Pd2Se3 (C2/m) / r2SCAN / colour parameter L*: 82 / CIE 1976 a* coordinate: -1 / b* value: 4 / CIELAB chroma C*: 4
Pd21Sn2P6 (Fm-3m) / r2SCAN / colour parameter L*: 79 / CIE 1976 a* coordinate: -1 / b* value: 11 / CIELAB chroma C*: 11
SrMgZnSn2 (P4/nmm) / r2SCAN / colour parameter L*: 77 / CIE 1976 a* coordinate: -4 / b* value: -3 / CIELAB chroma C*: 5
D022-TiGa3 / r2SCAN / colour parameter L*: 78 / CIE 1976 a* coordinate: -1 / b* value: -4 / CIELAB chroma C*: 4
V2CTe2 (P-3m1) / r2SCAN+rVV10 / colour parameter L*: 72 / CIE 1976 a* coordinate: 11 / b* value: -4 / CIELAB chroma C*: 12
LaIr4Zn (P-6m2) / r2SCAN / colour parameter L*: 81 / CIE 1976 a* coordinate: 1 / b* value: 5 / CIELAB chroma C*: 5
Y2CuAg3 (P4mm) / r2SCAN / colour parameter L*: 76 / CIE 1976 a* coordinate: -2 / b* value: -1 / CIELAB chroma C*: 2
Ba2PdPtIn4 (Amm2) / r2SCAN / colour parameter L*: 77 / CIE 1976 a* coordinate: 1 / b* value: 1 / CIELAB chroma C*: 1
Ba3Ag2Al4 (C2/m) / r2SCAN / colour parameter L*: 74 / CIE 1976 a* coordinate: 3 / b* value: -4 / CIELAB chroma C*: 5
La3PTe2 (Immm) / r2SCAN+rVV10 / colour parameter L*: 53 / CIE 1976 a* coordinate: -7 / b* value: -9 / CIELAB chroma C*: 11
Hf6PtSb2 (P-62m) / r2SCAN / colour parameter L*: 78 / CIE 1976 a* coordinate: 1 / b* value: 3 / CIELAB chroma C*: 4
Pd8AgSb2 (Immm) / r2SCAN / colour parameter L*: 82 / CIE 1976 a* coordinate: 0.00 / b* value: 5 / CIELAB chroma C*: 5